NiAg9Ta2 (P4/mmm, No. 123) | PBEsol (remark: without LO-TO splitting) | highest optical phonon frequency at Γ 182 cm-1
CdLi2Si (Fm-3m, No. 225) | PBEsol (remark: without LO-TO splitting) | highest optical phonon frequency at Γ 363 cm-1